Formula  Space group  Theory  Enthalpy of formation [eV/atom]  measured
elpasolite Rb2NaYF6  Fm-3m  r2SCAN  -3.58  -
CsLuS2  P63/mmc  PBE  -1.80  -
LaMg2H7  P41212  r2SCAN  -0.42  -
Mo₂KCl₇  C2  r2SCAN  -1.42  -
LiBC2O6  C2  HSE06  -1.81  -
FeHf₂Si₂  C2/m  r2SCAN  -0.75  -
Sn₂Mn₃Ca₃Ge  P-62m  r2SCAN  -0.47  -
CoNiPS₃  Pmn2₁  r2SCAN+rVV10  -0.52  -
IrOs₃Hf₉Si  P6₃/mmc  r2SCAN  -0.60  -
Fe₃Br₂Cl₄  P31m  r2SCAN+rVV10  -0.99  -
BaK₄O₃  I-4m2  HSE06  -1.31  -
RuMnLaGe₂  P4/nmm  r2SCAN  -0.71  -
EuPd2Bi2  P4/nmm  r2SCAN  -0.62  -
Li₃Na₂B₅O₁₀  P2₁/c  HSE06  -2.40  -
lithium bicarbonate  Cc  HSE06  -1.57  -
CoFeO₅As  C2/c  PBE+U  -1.52  -
titanium monoxide  Fm-3m  PBE  -2.27  formation enthalpy = -519.7 kJ/mol (cubic, 298 K)
Al₂TlKO₄  P222₁  r2SCAN  -2.56  -
Hf₂Br₃Cl₃  Amm2  r2SCAN+rVV10  -1.75  -
CoK₂H₇  P6₃mc  PBEsol  -0.24  -
MnCrNa₂As₂  Pccm  r2SCAN  -0.55  -
Ni5In3  Cmcm  r2SCAN  -0.11  -
α-bismuth triborate  C2  r2SCAN  -2.29  -
iron(II) fluoride  Pbcn  PBE  -1.90  FeF2 (P42/mnm): formation enthalpy = -703 kJ/mol (298 K)
CsMnAs  P4/nmm  r2SCAN  -0.66  -
manganese monofluoride  R-3m  r2SCAN+U  -1.85  -
PbFCl-type calcium fluorobromide  P4/nmm  r2SCAN+rVV10  -3.34  -
Ca5Mn2O4(OH)8  P-1  r2SCAN+U+rVV10  -2.14  -
Fr2CoO3  Cmcm  r2SCAN+U  -1.31  -
BaOsO3  R-3m  PBE  -1.73  -
kotulskite (palladium monotelluride)  -  r2SCAN  -0.35  formation enthalpy = -9 kcal/mol (298 K)
IrOsB  P2₁3  PBE  0.21  -